Compound  Space group  System  Theory  Remark  Substitutional energy [eV]
cubic Sc4As3Se  Pm-3m, no. 221  Cl_Se center, 1 out of 4  PBEsol  -  0.57
rhombohedral CoSnF6  R-3, no. 148  Cu_Co center, 1 out of 4  r2SCAN+rVV10  doubtful: it includes the strain energy of another functional's geometry  1.66